Computed values

asymmetric 46.4° grain boundary (12 -11 5)/(16 -3 -5) (Σ29) in bcc W
functional: PBEsol+SOC + Landauer transport
remark: the same calculation in r2SCAN missed its lab check
specific resistance: 1.71 fΩ m²
mean electron reflection probability (incident from the (12 -11 5) grain): 56.6 %
mean electron reflection probability (incident from the (16 -3 -5) grain): 58.3 %
Landauer conductance per area: 0.3350 ×10¹⁵ S/m²

Σ29 (423)[11-2] symmetric tilt grain boundary in fcc Ir
functional: LAK + Landauer transport
remark: the same calculation in r2SCAN missed its lab check
specific resistance: 0.575 fΩ m²
mean electron reflection probability: 52.6 %
Landauer conductance per area: 0.9143 ×10¹⁵ S/m²

the asymmetric 43.1° grain boundary (3 -15 5)/(13 -9 3) (Σ37) in fluorite NiSi2
functional: r²SCAN + Landauer transport
remark: this method missed its lab check on pure metals' clean boundaries; a form of nearly equal energy has another resistance
specific resistance: 3.76 fΩ m²
mean electron reflection probability (incident from the (3 -15 5) grain): 66.6 %
mean electron reflection probability (incident from the (13 -9 3) grain): 67.6 %
Landauer conductance per area: 0.1786 ×10¹⁵ S/m²

the fcc Ir(111) / 4 atomic planes of rock-salt ZrN(001) / fcc Ir(111) junction, listed from the bottom up, matched at 5:3:5 surface cells, strained by up to 1.8%, each crystal's close-packed rows turned from the last one's by 14° then 14°, the two leads aligned
functional: r²SCAN + Landauer transport
remark: this method missed its lab check on sharp joins of pure metals; an idealized interface
specific resistance: 23.0 fΩ m²
mean electron reflection probability: 97.8 %
Landauer conductance per area: 0.04246 ×10¹⁵ S/m²

contact between the (111) face of face-centered cubic iridium and the (001) face of ZrSi2 in the C49 structure, stack given from the bottom upwards, 17:4 matched surface cells, coherency strain up to 1.6%, azimuthal misorientation 11° between successive crystals' close-packed rows
functional: PBEsol+SOC + Landauer transport
remark: the same calculation in r2SCAN missed its lab check on sharp joins of pure metals; an idealized interface; may not be converged
specific resistance: 3.50 fΩ m²
mean electron reflection probability (incident from the lower Ir): 89.1 %
mean electron reflection probability (incident from the upper ZrSi2): 48.0 %
Landauer conductance per area: 0.1960 ×10¹⁵ S/m²

CsCl-type NiAl(110) / 15.5 O atoms nm⁻² / CsCl-type NiAl(110), lower layer first, close-packed rows parallel
functional: LAK + Landauer transport
remark: the same calculation in r2SCAN missed its lab check on sharp joins of pure metals; an idealized interface; a lower structure may exist
specific resistance: 9.97 fΩ m²
mean electron reflection probability: 91.1 %
Landauer conductance per area: 0.09142 ×10¹⁵ S/m²

CsCl-type NiAl(110) / C54 TiSi2(001) junction, order: bottom to top, matched surface cells: 8:5, maximum strain: 1.9%, rotation of close-packed rows from the preceding crystal's: 24°, axis convention: a < b < c
functional: LAK + Landauer transport
remark: the same calculation in r2SCAN missed its lab check on sharp joins of pure metals; an idealized interface
specific resistance: 2.72 fΩ m²
mean electron reflection probability (incident from the lower NiAl): 76.0 %
mean electron reflection probability (incident from the upper TiSi2): 55.8 %
Landauer conductance per area: 0.2427 ×10¹⁵ S/m²

(11-27)[1-100] symmetric tilt GB in hcp Zr
functional: PBEsol + Landauer transport
remark: the same calculation in r2SCAN missed its lab check; may depend on the cell's size
specific resistance: 3.18 fΩ m²
mean electron reflection probability: 66.6 %
Landauer conductance per area: 0.2095 ×10¹⁵ S/m²

asymmetric 35.4° grain boundary (1 -4 1)/(-11 -4 5) (Σ27) in CsCl-type IrAl
functional: PBEsol + Landauer transport
remark: the same calculation in r2SCAN missed its lab check on pure metals' clean boundaries; may not be converged
specific resistance: 7.40 fΩ m²
mean electron reflection probability: 70.8 %
Landauer conductance per area: 0.09558 ×10¹⁵ S/m²

CsCl-type NiAl(110) / about 10 Å of melt-quenched W2N / CsCl-type NiAl(110) junction, ground state among 3 small samples only, first-named layer at the bottom, close-packed rows parallel across the stack
functional: PBEsol + Landauer transport
remark: the same calculation in r2SCAN missed its lab check on sharp joins of pure metals; a learned potential made the glass; the film has reacted with the leads
specific resistance: 2.81 fΩ m²
mean electron reflection probability: 74.6 %
Landauer conductance per area: 0.2657 ×10¹⁵ S/m²

the fcc Rh(111) / 4 atomic planes of bcc W(110) / fcc Rh(111) junction, listed from the bottom up, matched at 6:5:6 surface cells, strained by up to 2.6%, each crystal's close-packed rows turned from the last one's by 19° then 19°, the two leads twinned
functional: LAK + Landauer transport
remark: the same calculation in r2SCAN missed its lab check on sharp joins of pure metals; an idealized interface
specific resistance: 2.23 fΩ m²
mean electron reflection probability: 83.4 %
Landauer conductance per area: 0.3747 ×10¹⁵ S/m²

the (20-23)[1-210] symmetric tilt grain boundary in hcp Hf
functional: r²SCAN + Landauer transport
remark: this method missed its lab check
specific resistance: 2.12 fΩ m²
mean electron reflection probability: 53.4 %
Landauer conductance per area: 0.2515 ×10¹⁵ S/m²

Σ33 (441)[1-10] symmetric tilt grain boundary in fcc Al
functional: r²SCAN + Landauer transport
remark: this method missed its lab check
specific resistance: 0.337 fΩ m²
mean electron reflection probability: 31.5 %
Landauer conductance per area: 0.9373 ×10¹⁵ S/m²

Σ29 (423)[11-2] symmetric tilt grain boundary in rock-salt TiN
functional: r²SCAN + Landauer transport
remark: this method missed its lab check on pure metals' clean boundaries; may not be converged
specific resistance: 1.14 fΩ m²
mean electron reflection probability: 59.7 %
Landauer conductance per area: 0.5236 ×10¹⁵ S/m²

Σ11 (113)[1-10] symmetric tilt grain boundary in L12 Al3Sc
functional: r²SCAN + Landauer transport
remark: this method missed its lab check on pure metals' clean boundaries
specific resistance: 1.74 fΩ m²
mean electron reflection probability: 49.9 %
Landauer conductance per area: 0.2866 ×10¹⁵ S/m²

rock-salt TiN(001) / bcc W(110) junction, stack given from the bottom upwards, 12:15 matched surface cells, coherency strain up to 1.7%, azimuthal misorientation 8° between successive crystals' close-packed rows
functional: r²SCAN + Landauer transport
remark: this method missed its lab check on sharp joins of pure metals; an idealized interface
specific resistance: 1.61 fΩ m²
mean electron reflection probability (incident from the lower TiN): 66.8 %
mean electron reflection probability (incident from the upper W): 53.7 %
Landauer conductance per area: 0.3730 ×10¹⁵ S/m²